Computed values

At the a collision-limit estimate on CCSD(T)//PBE0-D3(BJ) level, the gas-phase reaction SiCl3Br → SiCl3 + Br (remark: not checked against measurements) shows an upper bound on log10(k∞/s⁻¹) at 200 °C of -25.1, an upper bound on log10(k∞/s⁻¹) at 300 °C of -17.7 and an upper bound on log10(k∞/s⁻¹) at 400 °C of -12.6.
At the a collision-limit estimate on PBE0-D3(BJ) level, the gas-phase reaction MnCp(CO)2(PF3) → MnCp(CO)2 + PF3 (remark: not checked against measurements; a ground state's spin is unsure) shows an upper bound on log10(k∞/s⁻¹) at 200 °C of -0.3, an upper bound on log10(k∞/s⁻¹) at 300 °C of 3.3 and an upper bound on log10(k∞/s⁻¹) at 400 °C of 5.9.
At the a collision-limit estimate on ωB97M-V//PBE0-D3(BJ) level, the gas-phase reaction InMe2(dmp) → InMe(dmp) + Me (dmp: 3-dimethylaminopropyl) (remark: not checked against measurements) shows an upper bound on log10(k∞/s⁻¹) at 200 °C of -12.7, an upper bound on log10(k∞/s⁻¹) at 300 °C of -7.3 and an upper bound on log10(k∞/s⁻¹) at 400 °C of -3.5.
At the a collision-limit estimate on r2SCAN-D4//PBE0-D3(BJ) level, the gas-phase reaction RhCp(CO)(CNMe) → RhCp(CNMe) + CO (CNMe: methyl isocyanide) (remark: not checked against measurements; a ground state's spin is unsure) shows an upper bound on log10(k∞/s⁻¹) at 200 °C of -10.2, an upper bound on log10(k∞/s⁻¹) at 300 °C of -5.2 and an upper bound on log10(k∞/s⁻¹) at 400 °C of -1.7.
At the a collision-limit estimate on ωB97M(2)//PBE0-D3(BJ) level, the gas-phase reaction Al(Me-amd)3 → Al(Me-amd)2 + Me-amd (Me-amd: N,N'-dimethylacetamidinato) (remark: not checked against measurements) shows an upper bound on log10(k∞/s⁻¹) at 200 °C of -31.1, an upper bound on log10(k∞/s⁻¹) at 300 °C of -22.0 and an upper bound on log10(k∞/s⁻¹) at 400 °C of -15.7.
According to a collision-limit estimate on PBE0-D3(BJ), the gas-phase reaction V(NtBu)(NEt2)3 → V(NtBu)(NEt2)2 + NEt2 (remark: not checked against measurements) has an upper bound on log10(k∞/s⁻¹) at 200 °C of -7.5, an upper bound on log10(k∞/s⁻¹) at 300 °C of -2.5 and an upper bound on log10(k∞/s⁻¹) at 400 °C of 1.1.
According to a collision-limit estimate on ωB97M-V//PBE0-D3(BJ), the gas-phase reaction GeCl3(Me-amd) → GeCl2(Me-amd) + Cl (Me-amd: N,N'-dimethylacetamidinato) (remark: not checked against measurements) has an upper bound on log10(k∞/s⁻¹) at 200 °C of -22.6, an upper bound on log10(k∞/s⁻¹) at 300 °C of -15.6 and an upper bound on log10(k∞/s⁻¹) at 400 °C of -10.7.
According to a collision-limit estimate on r2SCAN-D4//PBE0-D3(BJ), the gas-phase reaction V(O)Et3 → V(O)Et2 + Et (remark: not checked against measurements) has an upper bound on log10(k∞/s⁻¹) at 200 °C of -3.5, an upper bound on log10(k∞/s⁻¹) at 300 °C of 0.4 and an upper bound on log10(k∞/s⁻¹) at 400 °C of 3.1.
According to a collision-limit estimate on r2SCAN-D4//PBE0-D3(BJ), the gas-phase reaction Ca(dmap)2 → Ca(dmap) + dmap (dmap: 1-dimethylamino-2-propoxo) (remark: not checked against measurements) has an upper bound on log10(k∞/s⁻¹) at 200 °C of -25.7, an upper bound on log10(k∞/s⁻¹) at 300 °C of -17.7 and an upper bound on log10(k∞/s⁻¹) at 400 °C of -12.0.
At the a collision-limit estimate on CCSD(T)//PBE0-D3(BJ) level, the gas-phase reaction GeEtCl3 → GeEtCl2 + Cl (remark: not checked against measurements) shows an upper bound on log10(k∞/s⁻¹) at 200 °C of -26.0, an upper bound on log10(k∞/s⁻¹) at 300 °C of -18.5 and an upper bound on log10(k∞/s⁻¹) at 400 °C of -13.2.
At the a collision-limit estimate on ωB97M-V//PBE0-D3(BJ) level, the gas-phase reaction SnMe3(dmp) → SnMe3 + dmp (dmp: 3-dimethylaminopropyl) (remark: not checked against measurements) shows an upper bound on log10(k∞/s⁻¹) at 200 °C of -11.1, an upper bound on log10(k∞/s⁻¹) at 300 °C of -5.6 and an upper bound on log10(k∞/s⁻¹) at 400 °C of -1.7.
At the a collision-limit estimate on ωB97M(2)//PBE0-D3(BJ) level, the gas-phase reaction Cu(Me-amd) → Cu + Me-amd (Me-amd: N,N'-dimethylacetamidinato) (remark: not checked against measurements) shows an upper bound on log10(k∞/s⁻¹) at 200 °C of -13.7, an upper bound on log10(k∞/s⁻¹) at 300 °C of -8.5 and an upper bound on log10(k∞/s⁻¹) at 400 °C of -4.8.
At the a collision-limit estimate on ωB97M(2)//PBE0-D3(BJ) level, the gas-phase reaction Ag(allyl) → Ag + allyl (remark: not checked against measurements) shows an upper bound on log10(k∞/s⁻¹) at 200 °C of 1.7, an upper bound on log10(k∞/s⁻¹) at 300 °C of 4.1 and an upper bound on log10(k∞/s⁻¹) at 400 °C of 5.8.
According to a collision-limit estimate on CCSD(T)//PBE0-D3(BJ), the gas-phase reaction Pb(OMe)2 → Pb(OMe) + OMe (remark: not checked against measurements) has an upper bound on log10(k∞/s⁻¹) at 200 °C of -12.2, an upper bound on log10(k∞/s⁻¹) at 300 °C of -6.9 and an upper bound on log10(k∞/s⁻¹) at 400 °C of -3.1.
According to a collision-limit estimate on CCSD(T)//PBE0-D3(BJ), the gas-phase reaction HfCpBr3 → HfCpBr2 + Br (remark: not checked against measurements) has an upper bound on log10(k∞/s⁻¹) at 200 °C of -29.7, an upper bound on log10(k∞/s⁻¹) at 300 °C of -21.6 and an upper bound on log10(k∞/s⁻¹) at 400 °C of -15.9.
At the a collision-limit estimate on ωB97M(2)//PBE0-D3(BJ) level, the gas-phase reaction MoO2(NH2)2 → MoO2(NH2) + NH2 (remark: not checked against measurements) shows an upper bound on log10(k∞/s⁻¹) at 200 °C of -22.3, an upper bound on log10(k∞/s⁻¹) at 300 °C of -15.2 and an upper bound on log10(k∞/s⁻¹) at 400 °C of -10.3.
At the a collision-limit estimate on CCSD(T)//PBE0-D3(BJ) level, the gas-phase reaction SiH3(OtBu) → SiH2(OtBu) + H (remark: not checked against measurements) shows an upper bound on log10(k∞/s⁻¹) at 200 °C of -25.8, an upper bound on log10(k∞/s⁻¹) at 300 °C of -18.4 and an upper bound on log10(k∞/s⁻¹) at 400 °C of -13.1.
At the a collision-limit estimate on CCSD(T)//PBE0-D3(BJ) level, the gas-phase reaction MgCp(NEtMe) → MgCp + NEtMe (remark: not checked against measurements) shows an upper bound on log10(k∞/s⁻¹) at 200 °C of -14.1, an upper bound on log10(k∞/s⁻¹) at 300 °C of -8.5 and an upper bound on log10(k∞/s⁻¹) at 400 °C of -4.5.
According to a collision-limit estimate on ωB97M(2)//PBE0-D3(BJ), the gas-phase reaction MoBr3 → MoBr2 + Br (remark: not checked against measurements) has an upper bound on log10(k∞/s⁻¹) at 200 °C of -18.9, an upper bound on log10(k∞/s⁻¹) at 300 °C of -12.6 and an upper bound on log10(k∞/s⁻¹) at 400 °C of -8.2.
At the a collision-limit estimate on CCSD(T)//PBE0-D3(BJ) level, the gas-phase reaction Zr(NHMe)4 → Zr(NHMe)3 + NHMe (remark: not checked against measurements) shows an upper bound on log10(k∞/s⁻¹) at 200 °C of -23.3, an upper bound on log10(k∞/s⁻¹) at 300 °C of -15.9 and an upper bound on log10(k∞/s⁻¹) at 400 °C of -10.7.
At the a collision-limit estimate on CCSD(T)//PBE0-D3(BJ) level, the gas-phase reaction W(CO)5(py) → W(CO)4(py) + CO (py: pyridine) (remark: not checked against measurements) shows an upper bound on log10(k∞/s⁻¹) at 200 °C of 0.3, an upper bound on log10(k∞/s⁻¹) at 300 °C of 3.5 and an upper bound on log10(k∞/s⁻¹) at 400 °C of 5.7.
According to a collision-limit estimate on ωB97M(2)//PBE0-D3(BJ), the gas-phase reaction NbF4Br → NbF4 + Br (remark: not checked against measurements) has an upper bound on log10(k∞/s⁻¹) at 200 °C of -14.8, an upper bound on log10(k∞/s⁻¹) at 300 °C of -9.3 and an upper bound on log10(k∞/s⁻¹) at 400 °C of -5.4.
At the a collision-limit estimate on ωB97M(2)//PBE0-D3(BJ) level, the gas-phase reaction SiH2(PMe3) → SiH2 + PMe3 (remark: not checked against measurements) shows an upper bound on log10(k∞/s⁻¹) at 200 °C of -0.4, an upper bound on log10(k∞/s⁻¹) at 300 °C of 2.7 and an upper bound on log10(k∞/s⁻¹) at 400 °C of 4.8.
At the a collision-limit estimate on ωB97M-V//PBE0-D3(BJ) level, the gas-phase reaction TiCp2I2 → TiCp2I + I (remark: not checked against measurements; unsure, as CCSD(T) disagrees) shows an upper bound on log10(k∞/s⁻¹) at 200 °C of 1.8, an upper bound on log10(k∞/s⁻¹) at 300 °C of 4.5 and an upper bound on log10(k∞/s⁻¹) at 400 °C of 6.4.
At the a collision-limit estimate on CCSD(T)//PBE0-D3(BJ) level, the gas-phase reaction SiMe4 → SiMe3 + Me (remark: not checked against measurements) shows an upper bound on log10(k∞/s⁻¹) at 200 °C of -23.2, an upper bound on log10(k∞/s⁻¹) at 300 °C of -15.9 and an upper bound on log10(k∞/s⁻¹) at 400 °C of -10.7.
At the a collision-limit estimate on ωB97M-V//PBE0-D3(BJ) level, the gas-phase reaction [La(OH)3]2 → 2 La(OH)3 (remark: not checked against measurements) shows an upper bound on log10(k∞/s⁻¹) at 200 °C of -5.4, an upper bound on log10(k∞/s⁻¹) at 300 °C of -1.1 and an upper bound on log10(k∞/s⁻¹) at 400 °C of 1.8.
At the a collision-limit estimate on ωB97M(2)//PBE0-D3(BJ) level, the gas-phase reaction MoF5(NH2) → MoF5 + NH2 (remark: not checked against measurements) shows an upper bound on log10(k∞/s⁻¹) at 200 °C of -5.6, an upper bound on log10(k∞/s⁻¹) at 300 °C of -1.3 and an upper bound on log10(k∞/s⁻¹) at 400 °C of 1.7.
At the a collision-limit estimate on r2SCAN-D4//PBE0-D3(BJ) level, the gas-phase reaction [La(SiH3)3]2 → 2 La(SiH3)3 (remark: not checked against measurements; a species has a lower, rearranged form) shows an upper bound on log10(k∞/s⁻¹) at 200 °C of -14.3, an upper bound on log10(k∞/s⁻¹) at 300 °C of -7.6 and an upper bound on log10(k∞/s⁻¹) at 400 °C of -2.9.
At the a collision-limit estimate on CCSD(T)//PBE0-D3(BJ) level, the gas-phase reaction [In(OiPr)]2 → 2 In(OiPr) (remark: not checked against measurements) shows an upper bound on log10(k∞/s⁻¹) at 200 °C of 2.4, an upper bound on log10(k∞/s⁻¹) at 300 °C of 5.5 and an upper bound on log10(k∞/s⁻¹) at 400 °C of 7.6.
At the a collision-limit estimate on CCSD(T)//PBE0-D3(BJ) level, the gas-phase reaction SnI4 → SnI3 + I (remark: not checked against measurements) shows an upper bound on log10(k∞/s⁻¹) at 200 °C of -6.7, an upper bound on log10(k∞/s⁻¹) at 300 °C of -2.4 and an upper bound on log10(k∞/s⁻¹) at 400 °C of 0.6.
According to a collision-limit estimate on r2SCAN-D4//PBE0-D3(BJ), the gas-phase reaction CrBr → Cr + Br (remark: not checked against measurements) has an upper bound on log10(k∞/s⁻¹) at 200 °C of -20.8, an upper bound on log10(k∞/s⁻¹) at 300 °C of -14.7 and an upper bound on log10(k∞/s⁻¹) at 400 °C of -10.4.
According to a collision-limit estimate on ωB97M(2)//PBE0-D3(BJ), the gas-phase reaction Pb(NMe2)2 → Pb(NMe2) + NMe2 (remark: not checked against measurements) has an upper bound on log10(k∞/s⁻¹) at 200 °C of -2.6, an upper bound on log10(k∞/s⁻¹) at 300 °C of 1.2 and an upper bound on log10(k∞/s⁻¹) at 400 °C of 3.8.